First-principles data

monoclinic Li10Hf2MoN8 [P21/m, monoclinic]
functional: hybrid DFT (HSE06)
net magnetization: 0.00 μB/atom